Simulation summary

crystal & symmetry & system & theory & remark & result \\
\hline
cubic boron nitride & - & migration of the S$_{\mathrm{N}}$–Va$_{\mathrm{N}}$ pair, path: the lowest for long-range travel, charge +2 & DFT-r2SCAN & the pair may not be bound; not checked against measurements & diffusion barrier 7.29 eV; activation volume for migration (positive when the barrier increases with pressure) 3.5 Å^3; minimum ∂E$_m$/∂ε$_{biax}$ over orientations, (001) plane, tensile strain positive -366 meV/%; biaxial strain sensitivity of the activation energy for migration, (001) plane, tension positive, signed maximum over orientations 237 meV/%; (∂E$_m$/∂ε)_min over orientations, uniaxial stress along [110], tension positive -249 meV/%; maximum strain derivative of the migration barrier over orientations, uniaxial stress along [110] (tensile strain positive) 173 meV/% \\
cubic RuTi & No. 221 & Zn diffusing by the vacancy mechanism, on Ti's site, paired with a vacancy of Ti & DFT-r2SCAN & not checked against measurements; an upper bound; activation energies built on it missed their lab check & activation energy for migration in three dimensions 2.68 eV; highest saddle-point energy for solute jumps, relative to the most stable solute–vacancy pair 1.98 eV \\
zinc-blende boron arsenide & - & interstitial N (N$_{\mathrm{i}}$) diffusion, path: the lowest for long-range travel, charge +1 & DFT-r2SCAN & not checked against measurements & diffusion barrier 1.48 eV; activation volume for migration (positive when the barrier increases with pressure) -1.2 Å^3; minimum ∂E$_m$/∂ε$_{biax}$ over orientations, (001) plane, tensile strain positive -52 meV/%; biaxial strain sensitivity of the activation energy for migration, (001) plane, tension positive, signed maximum over orientations 123 meV/%; (∂E$_m$/∂ε)_min over orientations, uniaxial stress along [110], tension positive -81 meV/%; maximum strain derivative of the migration barrier over orientations, uniaxial stress along [110] (tensile strain positive) 66 meV/% \\
cubic Rh (rhodium) & No. 225 & Os diffusing by the vacancy mechanism, on Rh's site, paired with a vacancy of Rh & DFT-r2SCAN & not checked against measurements & activation energy for migration in three dimensions 2.58 eV; highest saddle-point energy for solute jumps, relative to the most stable solute–vacancy pair 2.58 eV; E$_b$(solute–vacancy), with E$_b$ > 0 for attraction 0.02 eV \\